## MgBi2O6 (Cmmm)
PBEsol+D3(BJ) results
remark: doubtful: it includes the strain energy of another functional's geometry
formation energy: -1.20 eV/atom

## L12 TiPd3 (#221), -3% biaxial strain in the (111) plane, other dimensions held
DFT-PBEsol results
DOS near EF (about ±0.2 eV): 0.472 states/eV per atom
average Fermi velocity: 2.328 10⁵ m/s
energy relative to the unstrained structure: 46.23 meV atom⁻¹
mean in-plane normal stress in the tension-positive convention: -18.35 GPa